Calculated properties

According to r2SCAN+rVV10, a surface Zr atom (bonded to 6 O, and to F of the adsorbate; 1.6 Å below the adsorbate-free surface's top heavy atom) beside intact adsorbed XeF2 on (-111)-oriented monoclinic ZrO2 after surface hydroxylation (4.5 × 10¹⁴ OH/cm² in bridging sites) (surface coverage 0.75 nm⁻²) (remark: at best metastable, as a reacted form is lower) has a d_min(Zr–O) of 2.02 Å, a distance from Zr to its farthest bonded O neighbor of 2.35 Å and a zirconium–fluorine bond distance to the adsorbate of 2.36 Å.